DFT results

Within harmonic transition-state theory on optB88-vdW//rev-vdW-DF2, cyclo[C(CF3)CHC(CF3)OSiHO]* + * → cyclo[C(CF3)CHC(CF3)OSiO]* + H* over Rh(111) (remark: the same calculation in rev-vdW-DF2 missed its lab check on barriers) is found to have a log10 of the forward rate constant in s⁻¹ at 200 °C of 9.6, a log10 of the forward rate constant in s⁻¹ at 300 °C of 10.3, a log10 of the forward rate constant in s⁻¹ at 400 °C of 10.9 and a common logarithm of the rate constant of the back reaction in s⁻¹ per site, at 300 °C and unit coverages of 11.5. Within transition-state theory on optB88-vdW//r2SCAN+rVV10, the reaction O-H* + Ru(dmpd)2 → O-Ru(dmpd)* + Hdmpd (Ru(dmpd)2 = bis(2,4-dimethylpentadienyl)ruthenium) on a-SiO2 with a surface OH coverage of 4.1 per nm² (supercell area 1.45 nm², p_gas = 10 Pa) (remark: r2SCAN+rVV10 missed its lab check on sticking probabilities; a higher saddle may lie on the way; a lower path may exist; one patch of a glass that a learned potential made; the saddle may be that of another motion; the slab has a lower form) is found to have an Arrhenius activation energy at 250 °C, relative to the adsorbed state of 1.23 eV, a log10 of the surface reaction rate constant relative to the adsorbed state, k in s⁻¹, T = 250 °C of 0.7, a log10 of the rate constant of the reverse reaction in s⁻¹ at 250 °C of 5.4 and a log10 of the reaction probability at 250 °C of -4.6. Within r²SCAN, an O atom (bonded to 3 In and 1 Ga at 1.90 to 2.52 Å) in amorphous oxide of In and Ga in the atomic ratio 2:1 (pristine structure from quench run 2) (remark: such values missed their lab check; a learned potential made the glass) is found to have a ¹⁷O C_Q of -2.60 MHz and a quadrupolar asymmetry parameter ηQ of 0.37. An In atom (with a share of the trapped electrons; neighbours O at 2.06, 2.11 and 2.13 Å; nearest metal In at 2.86 Å; 5.0 Å from the defect) at interstitial H (charge -1; as a hydroxyl; nearest metals Zn at 2.4 Å, In at 2.6 Å, In at 3.0 Å, Ga at 3.2 Å and Ga at 3.2 Å) in a-InGaZnO4 at a low density of 5.24 g/cm³ was studied in r²SCAN (remark: such values missed their lab check, which had only other elements; a learned potential made the glass; metals trap two of the electrons, and in HSE06 such forms are almost never as stable as charge +1; includes a lasting rearrangement of the glass), where its C_Q (e²qQ/h) of ¹¹⁵In equals 302 MHz and its quadrupolar asymmetry parameter ηQ equals 0.54. The reaction Si-H* + Ru(cymene)(chd) → Si-Ru(cymene)(chd·H)* (Ru(cymene)(chd) = (1,3-cyclohexadiene)(p-cymene)ruthenium) on Si(100)-(2×1), with one H on each dimer atom (1.18 nm² cell, gas at 10 Pa) was studied in transition-state theory on optB88-vdW//r2SCAN+rVV10 (remark: r2SCAN+rVV10 missed its lab check on sticking probabilities; a lower path may exist; the path runs on past a lower product; the saddle covers only part of the step; with estimated vibrations), where its log10 of the rate constant of the reverse reaction in s⁻¹ at 250 °C equals 0.5. Within RPBE//rev-vdW-DF2, Rh(C2H4)2Cp adsorbed on Al/Rh-terminated RhAl(110) (remark: the same calculation in rev-vdW-DF2 missed its lab check) is found to have a formation energy (against Rh(C2H4)2Cp(g)) of 0.26 eV and a formation energy referenced to solid Rh and gas-phase CH4 and H2 of 11.61 eV. The reaction Ru(tmm)(CO)3 → C7H5O3Ru* + H* (by C-H scission; Ru(tmm)(CO)3 = tricarbonyl(trimethylenemethane)ruthenium) at a full inhibitor layer of butanal (bound by butanal → C4H7O* + ½ H2; 3.8 per nm²), less one molecule per cell, on bare Ru(0001) slab (surface cell area 1.57 nm²) was studied in r2SCAN+rVV10 (remark: an unconfirmed saddle; the inhibitors move aside, over an unknown barrier), where its d(C–H) of the reacting pair at the TS equals 1.46 Å, its d(H–Ru) of the reacting pair at the TS equals 1.66 Å and its d(C–Ru) of the reacting pair at the TS equals 2.09 Å. The reaction benzotriazole → C6H4N3* + H* (by N-H scission, opening one of the surface's Si-N bonds) on a-Si3N4 with an areal density of 4.3 per nm² for NH2 and 4.3 per nm² for NH (supercell area 1.16 nm², p_gas = 10 Pa) was studied in transition-state theory on optB88-vdW//r2SCAN+rVV10 (remark: r2SCAN+rVV10 missed its lab check on sticking probabilities; its edge-sharing tetrahedra may be unusually reactive; one patch of a glass that a learned potential made; the slab has a lower form; with estimated vibrations), where its log10 of the surface reaction rate constant relative to the adsorbed state, k in s⁻¹, T = 250 °C equals 8.6. Within r2SCAN ΔSCF on r2SCAN+rVV10 geometries, an F atom (bonded to 2 Cu of the surface; one of 3 alike) of reacted SF6 (split into F3S (with no bond to the surface) and 3 × F (on Cu)) on bare Cu(111) (coverage 1.14 per nm²) (remark: its lab check passed, but had no case like this; other products may be lower) is found to have a F 1s core-level binding energy relative to EF (calibrated against one experimental peak) of 683.20 eV. Within transition-state theory on rev-vdW-DF2//r2SCAN+rVV10, the reaction Ru(dmbd)(CO)3 → Ru(dmbd)(CO)2* + CO* (Ru(dmbd)(CO)3 = tricarbonyl(2,3-dimethylbutadiene)ruthenium) on Mo(110) with a (2×1) overlayer of 0.5 ML O in threefold hollow sites (supercell area 1.12 nm², p_gas = 10 Pa) (remark: this method missed its lab check on sticking probabilities; includes a rearrangement of the surface; the product can fall back, so it assumes a further step that takes 1 s; the product is barely a minimum) is found to have a log10 of the net rate per site in s⁻¹ at 150 °C, ignoring competing reactions of -2.0, a log10 of the net rate per site in s⁻¹ at 250 °C, ignoring competing reactions of -1.5, a log10 of the net rate per site in s⁻¹ at 350 °C, ignoring competing reactions of -2.4 and a log10 of the net rate per site in s⁻¹ at 450 °C, ignoring competing reactions of -4.3. Within HSE06 on r2SCAN geometries, an O atom (bonded to 4 In at 2.13 to 2.24 Å) in amorphous oxide of In and Zn in the atomic ratio 2:1 (pristine structure from quench run 2) (remark: such values missed their lab check; a learned potential made the glass) is found to have a ¹⁷O C_Q of 2.20 MHz. the gas-phase EI fragmentation pathway Si(O)H + e⁻ → SiO + H⁺ + 2e⁻ was studied in PBE0-D3(BJ)//ωB97X-D3(BJ) (remark: not checked against measurements), where its Eth (thermochemical, 0 K) equals 14.68 eV. the gas-phase reaction La(nPr)3 → LaH(nPr)2 + propene was studied in ωB97M-V//PBE0-D3(BJ) (remark: not checked against measurements), where its enthalpy change of the reaction at 298 K equals 110.5 kJ mol⁻¹, its Gibbs free energy of reaction at 298 K and 1 bar equals 54 kJ mol⁻¹, its Gibbs free energy of reaction at 500 K and 1 bar equals 14 kJ mol⁻¹ and its Gibbs free energy of reaction at 700 K and 1 bar equals -27 kJ mol⁻¹. Within HSE06-D3(BJ)//r2SCAN+rVV10, the reaction HfCl3* → HfCl2* + Cl* (further dissociation; following HfCl4 → HfCl3* + Cl*; the grafted Hf is bonded to two O of the surface) on m-HfO2(-111) (clean) (1.31 nm² supercell) (remark: not checked against measurements; the initial surface has a lower form) is found to have a ΔE_rxn of 0.41 eV and a ΔEr (product at best site found) of 0.27 eV. Within ωB97M-V with measured sublimation enthalpies and rev-vdW-DF2's formation energy of the solid, the reaction Ni(iPr-dad)2(g) + AlI3(g) → NiAl(s) + 6 C2H2(g) + 4 HCN(g) + 13/2 H2(g) + 3 HI(g) (iPr-dad: 1,4-diisopropyl-1,4-diazabutadiene) (remark: this method missed its lab check) is found to have a ΔHr at 298 K of 21.87 eV. Within r2SCAN+rVV10, the reaction O-H* + SnBr4 → O-SnBr3* + HBr (first ligand exchange) on hydroxylated β-Ga2O3(010), with 5.8 terminal OH and 5.8 bridging OH per nm² (1.37 nm² cell) (remark: this method missed its lab check on barriers; a higher saddle may lie on the way; a lower path may exist) is found to have an activation energy from the adsorbed state of 1.51 eV, an apparent barrier referenced to separated reactants of -0.20 eV, a reverse activation energy from an intermediate of 1.44 eV and an effective energy barrier including the desorption step (largest climb from any state to any later state) of 1.68 eV. the intermediate in the aqueous oxidation of the Si-Si bond of Si(OH)2F-SiH3 (a cluster model of silicon) by H2O2 (3 further explicit waters, etchant at 1 mol/L, multistep oxidation; at this point: adduct) was studied in ωB97M-V/SMD//B3LYP-D4, where its Wiberg bond index (WBI) for the Si-Si bond to the departing group equals 0.88, its partial charge on the central Si from IAO population analysis equals 1.55 e and its leaving-silicon IAO charge equals 0.28 e. One impact of a neutral 6.8 eV Xe atom on bare Pt(111) (incident at 30° from the normal, on a line that passes 1.11 Å from Pt at the top and 1.77 Å from Pt at the top, slab at 0 K, at the moment of the greatest force on the projectile) was studied in RPBE on r2SCAN geometries (remark: not checked against measurements; one trajectory, not a mean), where its potential energy referenced to the undisturbed surface and a distant projectile equals 4.91 eV. An O atom (bonded to 2 In, 1 Ga and 1 Zn; to 1 In and 2 Ga without the defect; 3.83 Å from the defect) at interstitial H (charge -1; as a hydroxyl; nearest metals Ga at 2.4 Å, In at 2.4 Å, In at 2.7 Å, Ga at 2.9 Å and In at 2.9 Å) in amorphous indium gallium zinc oxide with an atomic ratio of In:Ga:Zn = 5:1:3 was studied in LAK on r2SCAN geometries (remark: such values missed their lab check; a learned potential made the glass; the structure isn't a minimum in HSE06; metals trap two of the electrons, and in HSE06 such forms are almost never as stable as charge +1; includes a lasting rearrangement of the glass), where its ¹⁷O C_Q equals 3.51 MHz. the sublimation 1/2 Al2(NEt2)2(tBu)2H2(s) → AlC8H20N(g) (molecular crystal, space group P21/c, 2 formula units per primitive cell, hypothetical packing copied from the Ga analogue) was studied in rev-vdW-DF2 (remark: this method missed its lab check on differences between like compounds; this functional's sublimation energies depend on the pseudopotentials), where its static energy of sublimation ΔE_sub, phonons and molecular vibrations excluded equals 175.5 kJ mol⁻¹ and its molar enthalpy of sublimation at T = 298 K, taken as the electronic sublimation energy minus 2RT equals 170.5 kJ mol⁻¹. Within HSE06 on r2SCAN geometries, an In atom (neighbours O at 2.07, 2.09, 2.11, 2.15 and 2.34 Å; nearest metal Ga at 3.10 Å; 6.45 Å from the defect) at an O vacancy holding one H (charge 0; as H on metal; the missing O was bonded to 1 In and 2 Ga; nearest metals Ga at 1.9 Å, Ga at 1.9 Å, Zn at 3.0 Å, Ga at 3.1 Å and Ga at 3.2 Å) in amorphous In-Ga-Zn oxide (In:Ga:Zn = 1:2:1) (remark: not checked against measurements; a learned potential made the glass; this method's Ga and In couplings were 30 to 70% too small in two measured radicals; the isotropic part lacks core polarization; this form is never the stable one in HSE06) is found to have a Fermi contact term for ¹¹⁵In of 205 MHz, a principal value of A(¹¹⁵In) with the smallest magnitude of 188 MHz, an A_mid(¹¹⁵In) (hyperfine principal value of intermediate magnitude) of 190 MHz and a ¹¹⁵In HFCC (largest-magnitude principal component) of 238 MHz. Within RPBE, pseudomorphic Ti on Pd(110) (remark: the same calculation in r2SCAN+rVV10 missed its lab check on wetting; the program warned about an electronic state; the slab's magnetism may be an artefact) is found to have a ΔE per atom for adding monolayer 1 from unstrained bulk metal (< 0 for wetting) of -0.94 eV, a difference in surface energy between the 1 ML-covered and clean substrate, film atoms referenced to the bulk metal of -1.34 J/m2, a −E_ads per atom for the first monolayer, relative to free atoms (positive = bound) of 5.75 eV and an energy per atom to bury the first monolayer beneath the top substrate layer of -0.89 eV. Within scalar-relativistic r2SCAN, an isolated system of one neutral aluminum atom and one neutral lanthanum atom (positive sign corresponds to δ+ on La, lowest electronic state obtained) is found to have a dipole moment function μ(R) at R = 2 Å of 6.08 D, a dipole moment function μ(R) at R = 2.2 Å of 6.14 D and a dipole moment function μ(R) at R = 2.4 Å of 2.87 D. One NH3 molecule in 7 at.% F-doped silica glass (SiOF) modeled as Si36F8O68 (one amorphous cell, at its Si8O8 ring bottleneck, nearest atom 1.71 Å from the center in the gas-free matrix, minimum penetrant–matrix distance H–O 2.15 Å) was studied in PBE0-D3(BJ) on r2SCAN+rVV10 geometries (remark: not checked against measurements; the glass is a bond-switching model; a lower path may be missing), where its gas permeation barrier, taken as the maximum insertion energy along the easiest path through the glass with respect to the free gas equals 0.57 eV and its Ea for diffusion (highest transition state on the easiest route through the glass vs. the most stable site) equals 1.14 eV.